Computed values

Compound; Symmetry; System; Method; Result
GeSi2N4; P21/m; +2% axial strain in the [010] direction; PET-OMat-S (machine-learned potential); average volume per atom 11.4 Å3/atom
SnSSe; Cm; -; PET-OMat-S+D3(BJ) (machine-learned potential); average volume per atom 24.3 Å3/atom
HfMoS4; Pm; -; HSE06; theoretical energy band gap 0.00 eV
YAu2Tl; Fm-3m; -; AM05; "electronic DOS in a window of about ±0.2 eV centered on the Fermi energy 0.410 states/eV per atom; mean Fermi speed 8.879 10⁵ m/s"
AlGa3O6; Cm; +1% biaxial strain in the (010) plane; PBEsol; CBM effective mass 0.27 m_0
ordered PbSe0.5Te0.5; P3m1; -; PBE; hole effective mass (harmonic mean over directions) 0.462 m_0
cadmium thiogallate (CdGa2S4); -; -; r²SCAN; bulk modulus B 43 GPa
CuAuZn2Ge2; R3m; -1% axial strain in the [0001] direction; PBEsol; "a-axis length 4.152 angstrom; unit-cell edge length c 20.43 angstrom; mass density 8.762 g/cm³; average distance from each atom to its closest neighbor 2.479 angstrom; shortest Ge nearest-neighbour distance 2.416 angstrom; longest Ge–neighbour distance in the first coordination sphere 3.099 angstrom"